Calculated properties

With PBEsol, we obtain for Ba2 Cd1 Mn1 O4 (#123) (-1.2% biaxial strain in the (001) plane) a net magnetization of 0.00 Bohr magnetons per atom.